DFT results

crystal, symmetry, method, result
Zr4NiP, P4/mcc, r2SCAN meta-GGA, colour CIELAB (L*) 80; colour CIELAB (a*) -1; colour CIELAB (b*) 5; colour CIELAB (C*) 5
MgAs2Se4, C2/m, HSE06 hybrid DFT, calculated band gap 1.26 eV
Rb2TiF5, Immm, r2SCAN+U, calculated band gap 2.06 eV
NbRh6In5, Cmmm, r2SCAN meta-GGA, "electrons per atom (filled shells, Nb 4d) 3.9; band centre from the Fermi level (filled shells, Nb 4d) -3.54 eV; electrons per atom (filled shells, Rh 4d) 8.4; band centre from the Fermi level (filled shells, Rh 4d) -2.74 eV; electrons per atom (filled shells, In 5s) 1.0; band centre from the Fermi level (filled shells, In 5s) -7.05 eV"
TlErTe2, R-3m, r2SCAN+rVV10, "electrons per atom (filled shells, Tl 6s) 1.9; band centre from the valence band top (filled shells, Tl 6s) -5.54 eV; electrons per atom (filled shells, Tl 6p) 1.0; electrons per atom (filled shells, Er 5d) 1.9; electrons per atom (filled shells, Te 5s) 1.7; band centre from the valence band top (filled shells, Te 5s) -11.39 eV"
SrAu5In, I-4m2, r2SCAN meta-GGA, states at Fermi level with spin-orbit coupling 0.25 per eV per atom
K2CaPbF6, P2_1/c, r2SCAN meta-GGA, "electrons per atom (filled shells, F 2p) 5.8; band centre from the valence band top (filled shells, F 2p) -2.39 eV"
CaPd3Si2, Imma, r2SCAN meta-GGA, permittivity at 633 nm (ε1) 2.2; permittivity at 633 nm (ε2) 10
Hf4RhGa, I422, r2SCAN meta-GGA, width of hyperbolic range 0.00 eV; mean interband ε2 from 800 to 2500 nm 63
Y3Au2Al3, P-62m, r2SCAN meta-GGA, bulk modulus 84 GPa
YMg30CoO32, P4/mmm, r2SCAN+U, nearest neighbours (Mg–O) 2.01 Å; nearest neighbours (Y–O) 2.19 Å; nearest neighbours (Co–O) 2.22 Å
Cs2CaCl3F, Immm, r2SCAN+rVV10, energy above hull 42 meV/atom; cohesive energy 4.07 eV/atom; density 3.35 g/cm³
BaGa2Ge2O8, P2_1/c, r2SCAN meta-GGA, "electrons per atom (filled shells, Ge 4s) 0.5; band centre from the valence band top (filled shells, Ge 4s) -6.51 eV; electrons per atom (filled shells, Ge 4p) 1.0; band centre from the valence band top (filled shells, Ge 4p) -3.32 eV; electrons per atom (filled shells, O 2p) 5.0; band centre from the valence band top (filled shells, O 2p) -1.74 eV"
FeCuSn4, I4/mcm, r2SCAN meta-GGA, net magnetic moment 0.00 μB/atom
Ba2Pd3PtAs4, P-4m2, r2SCAN meta-GGA, reflectance (450 nm) 28 %; reflectance (550 nm) 41 %; reflectance (633 nm) 54 %; reflectance (650 nm) 56 %
Rb3IO5, Cmcm, HSE06 hybrid DFT, calculated band gap 3.90 eV